Simulation summary

Ga2PAs (P3m1), (11-20) surface, 7.8 Å film by revPBE (remark: doubtful: it includes the strain energy of another functional's geometry) → surface energy per unit area 0.5 J/m²
HfTaNbC3 (P3m1, No. 156), (11-20) surface plane, d_slab = 6.4 Å by r2SCAN (remark: doubtful: it includes the strain energy of another functional's geometry) → surface energy per unit area 3.6 J/m²
CrB4 (Immm), (110) surface, 7.3 Å film by PBEsol → surface energy per unit area 2.7 J/m²
MgHg2Te3 (I-4m2), (100) surface, 6.9 Å film by r2SCAN → surface energy per unit area 0.2 J/m²
InP, (110) surface plane, d_slab = 6.2 Å by PBEsol → surface energy per unit area 0.7 J/m²; vs experimental value: surface energy 0.86 J/m² ((110) face, fracture surface energy)
Ag3O4 (P21/c, No. 14), (010) surface plane, d_slab = 4.6 Å by PBE (remark: doubtful: it includes the strain energy of another functional's geometry) → surface energy per unit area 0.9 J/m²
fluorite-type CoSi2, (110) surface plane, d_slab = 9.4 Å by PBEsol → surface energy per unit area 2.0 J/m²
NiFe (P-6m2, No. 187), (11-20) surface plane, d_slab = 7.5 Å by MACE-MPA-0 (machine-learned potential) → surface energy per unit area 2.6 J/m²
TlGaSe2 (I4/mcm, No. 140), (100) surface plane, d_slab = 11.7 Å by PBE (remark: doubtful: it includes the strain energy of another functional's geometry) → surface energy per unit area 0.1 J/m²
hexagonal WN (P-6m2, No. 187), (11-20) surface plane, d_slab = 7.1 Å by LDA (remark: doubtful: it includes the strain energy of another functional's geometry) → surface energy per unit area 2.5 J/m²
simple cubic Ge (Pm-3m, No. 221), (001) surface plane, d_slab = 8.1 Å by LDA → surface energy per unit area 0.6 J/m²; vs experimental value: Ge (Fd-3m): surface energy 1.06 J/m² ({111} implied)
Al4PAs2Sb (R3m, No. 160), (11-20) surface plane, d_slab = 8.1 Å by PBEsol → surface energy per unit area 0.7 J/m²
MgV2O6 (C2/m), (110) surface, 9.8 Å film by LAK (remark: doubtful: it includes the strain energy of another functional's geometry) → surface energy per unit area 0.7 J/m²
Ag3Sb (Pmmn, No. 59), (100) surface plane, d_slab = 4.9 Å by r2SCAN+D4 (remark: doubtful: it includes the strain energy of another functional's geometry) → surface energy per unit area 0.8 J/m²
FeRu (P4/mmm, No. 123), (110) surface plane, d_slab = 5.4 Å by RPBE (remark: doubtful: it includes the strain energy of another functional's geometry) → surface energy per unit area 2.8 J/m²
fcc Ru, (111) surface plane, d_slab = 4.3 Å by RPBE (remark: doubtful: it includes the strain energy of another functional's geometry) → surface energy per unit area 2.1 J/m²
In6As3SbP2 (P31m, No. 157), (10-10) surface plane, d_slab = 12.9 Å by AM05 (remark: doubtful: it includes the strain energy of another functional's geometry) → surface energy per unit area 0.5 J/m²
In2GaAl3P3As3 (Cm, No. 8), (010) surface plane, d_slab = 6.1 Å by WC (remark: doubtful: it includes the strain energy of another functional's geometry) → surface energy per unit area 0.9 J/m²
cotunnite-type CaH2, (010) surface plane, d_slab = 5.4 Å by PBEsol (remark: doubtful: it includes the strain energy of another functional's geometry) → surface energy per unit area 0.8 J/m²
BaCr2As2 (I4/mmm), (101) surface, 11.5 Å film by PBE (remark: not the ground state; doubtful: it includes the strain energy of another functional's geometry) → surface energy per unit area 0.9 J/m²
tetragonal HfO2, (100) surface plane, d_slab = 8.9 Å by PBEsol → surface energy per unit area 1.6 J/m²
hcp Zr, (10-10) surface plane, d_slab = 8.3 Å by EAM (force field) → surface energy per unit area 1.5 J/m²; vs experimental value: Zr (α (hcp), P63/mmc): mean surface energy 1.9 J/m²
ordered Hf0.5Zr0.5 (R-3m, No. 166), (10-10) surface plane, d_slab = 5.4 Å by PBEsol → surface energy per unit area 1.7 J/m²
Hf3ZrN4 (Imm2), (100) surface, 4.7 Å film by PET-OMat-S (machine-learned potential) → surface energy per unit area 2.0 J/m²